DFT results

| Crystal | Symmetry | System | Functional | Remark | Result |
|---|---|---|---|---|---|
| zinc-blende GaAs | F-43m | vacancy of As next to interstitial H, in its lowest form at each charge | DD-r²SCAN | - | lowest principal elastic dipole moment at charge 0 (positive sign: defect expands the lattice) -13.3 eV; second-largest principal component of the elastic dipole tensor for charge state 0 (positive if the defect expands the lattice) -3.3 eV; largest eigenvalue of the defect force-dipole tensor at charge 0 (positive when the defect expands the lattice) 3.3 eV |
| adsorbed TiBr4 on the clean (001) surface of C54-TiSi2 | - | molecular adsorbate, areal density 0.64 nm⁻² | rev-vdW-DF2 | not checked against measurements; partly dissociated, with a bond stretched by over 18%; the thin slab distorts; the surface is metastable, as it has a lower form | E_ad (negative values indicate attraction to the surface) -4.56 eV |
| otherwise clean silicon (001)-(2×1) surface whose top atomic layer is germanium | - | reaction GeH3* → GeH2* + H* (decomposition of an adsorbed fragment; the group's H moves to a surface Ge atom that is three or more bonds from its site, and its Ge atom bonds to a surface Ge atom that is two bonds from its site) at the two atoms of one dimer (Ge-GeH3 and Ge-H), lateral cell area of 2.36 nm² | transition-state theory on RPBE//r²SCAN+rVV10 | r2SCAN+rVV10 missed its lab check on barriers; a state with two lone dangling bonds may have a lower, spin-polarized form | log10 of the rate coefficient for crossing the barrier, in s⁻¹, at 400 °C 2.6; log10 of the rate coefficient for crossing the barrier, in s⁻¹, at 600 °C 4.7; log10 of the rate coefficient for crossing the barrier, in s⁻¹, at 800 °C 6.1; log10 of the rate coefficient for crossing the barrier, in s⁻¹, at 1000 °C 7.0 |
| OC(O)CC(O)CF2O/Cu(111) adsorption system | - | - | r²SCAN+rVV10//rev-vdW-DF2 | the same calculation in rev-vdW-DF2 missed its lab check | E_f (vs. H2O(g), CH4(g), HF(g), H2(g)) 8.79 eV |
| tetragonal (P42/nmc) ZrO2 co-doped with Gd on 3.12% and Sc on 3.12% of the cation sites, with compensating vacancies on 1.56% of the O sites | - | fully relaxed, single Zr30GdScO63 SQS | r2SCAN | the same calculation in r2SCAN+rVV10 missed its lab check | energy difference from the polar Pca2_1 phase, E − E(Pca2_1) 5.1 meV per formula unit |
| F at the Cu/TiN coincidence phase boundary with (111) planes facing each other and N-terminated TiN | - | one solute per 0.66 nm² of interface, lattice-matched at 4:3 surface cells with a 30° twist, mismatch strain of -2.4% and -2.4% taken up by TiN | r2SCAN | not checked against measurements; an idealized interface, with no sites tried inside the TiN | segregation energy at the most stable site, relative to a substitutional site in bulk Cu (negative = favorable segregation) -0.87 eV |
| gaseous Ir(thd)(CO)2 | - | name: dicarbonyl(2,2,6,6-tetramethyl-3,5-heptanedionato)iridium | r²SCAN-D4//ωB97X-D3(BJ) | not checked against measurements | vertical ionisation energy (VIE) 7.98 eV; ionization energy (adiabatic) 7.99 eV; E(neutral) − E(anion) with both at the neutral equilibrium geometry 0.49 eV; adiabatic EA 0.91 eV; negative-ion vertical detachment energy 1.10 eV |
| AlB2-type tantalum diboride | No. 191 | - | RPBE | not checked against measurements | S_F, summed over both spins 52.1 Å⁻²; average Fermi velocity 9.54 ×10⁵ m/s; density of states at the Fermi level 0.336 states/(eV atom) |
| adlayer of cymene on Ru(0001) | - | 1.59 nm² cell, cymene: p-cymene | rev-vdW-DF2 | not checked against measurements | coverage-averaged adsorption energy at 0.6/nm², per adsorbate, negative when stable -2.75 eV; coverage-averaged adsorption energy at 1.3/nm², per adsorbate, negative when stable -2.58 eV; coverage-averaged adsorption energy at 1.9/nm², per adsorbate, negative when stable -2.39 eV |
| amorphous In-Ga-Zn oxide (In:Ga:Zn = 4:1:1) | - | In atom (bonded to 5 O and 1 H; to 5 O without the defect; 2.07 Å from the defect) at an O vacancy holding one H (charge -1; as H on metal; the missing O was bonded to 3 In and 1 Zn; nearest metals Zn at 1.6 Å, In at 2.1 Å, In at 2.2 Å, In at 3.6 Å and In at 3.7 Å) | r2SCAN | not checked against measurements; a learned potential made the glass; it may ionize in a larger cell; metals trap two of the electrons, and in HSE06 such forms are almost never as stable as charge +1; includes a lasting rearrangement of the glass; without the cell's charged background, about 0.2 eV higher per unit of positive charge; with the core hole its sign may differ | initial-state contribution to the In 1s binding energy shift from the average over In atoms in the defect-free film 0.51 eV; In 1s BE shift (initial state only, same atom, defective minus pristine) 0.31 eV |
| one O2 molecule on free-standing monolayer h-BN with a six-atom hole (one ring) whose 6 rim atoms each carry one H | - | at the transition state for passing through | r²SCAN+rVV10 | the molecule can also react with the sheet | hole enlargement (displacement away from the guest in the sheet plane, averaged over the nearest atoms) 0.12 Å; maximum displacement magnitude u_max among sheet atoms 1.35 Å; deformation energy E_def of the sheet 0.56 eV; net spin moment 2 μB |
| C49 hafnium disilicide | - | single-crystalline, specularity parameter p = 0, average over crystal orientations | r²SCAN + spin-orbit coupling + a Boltzmann size-effect model | not checked against measurements; its bulk resistivity comes from a calculation that missed its lab check | line resistivity at 295 K (5 nm CD, aspect ratio 1) 77.8 μΩ cm; line resistivity at 295 K (10 nm CD, aspect ratio 1) 50.2 μΩ cm; line resistivity at 295 K (20 nm CD, aspect ratio 1) 36.0 μΩ cm; line resistivity at 295 K (50 nm CD, aspect ratio 1) 27.6 μΩ cm |
| amorphous InGaZnO4 cooled from the melt at 3 K/ps | - | O atom (bonded to 1 In, 1 Ga and 1 Zn; 2.48 Å from the defect) at an O vacancy holding one H (charge -1; as H on metal; the missing O was bonded to 1 In, 1 Ga and 2 Zn; nearest metals Zn at 1.6 Å, Zn at 1.9 Å, Ga at 2.2 Å, In at 2.6 Å and Ga at 3.0 Å) | HSE06 on r²SCAN geometries | such values missed their lab check; a learned potential made the glass; metals trap two of the electrons, and in HSE06 such forms are almost never as stable as charge +1 | nuclear quadrupole coupling constant C_Q of ¹⁷O 4.81 MHz |
| CH3NC(CH3)(O)NCH3(ads) → CH3NC(CH3)O(ads) + CH3N(ads) on Rh(111) | - | - | r²SCAN+rVV10//rev-vdW-DF2 | not checked against measurements; the slab's lower magnetic state isn't used | ΔE of reaction with adsorbates at infinite separation -1.69 eV |
| amorphous Al2O3 surface with an OH density of 7.2 nm⁻² | - | bis(ethylcyclopentadienyl)ruthenium adsorbed on a full inhibitor layer of (dimethylamino)trimethylsilane (bound by SiMe3(NMe2) + H* → SiC3H9* + C2H7N; 2.7 per nm²), less one molecule per cell,, 1.11 nm² supercell, gas pressure 10 Pa | transition-state theory on optB88-vdW//r²SCAN+rVV10 | not checked against measurements; one patch of a glass that a learned potential made; the slab has a lower form; with estimated vibrations | base-10 logarithm of the equilibrium fractional coverage of the intact adsorbate at 250 °C, without reactions -3.5 |
| gas-phase reaction AlMe(NH2)2 → Al(NH2)2 + Me | - | - | r²SCAN-D4//PBE0-D3(BJ) | not checked against measurements | BDE at 298 K 328.9 kJ mol⁻¹ |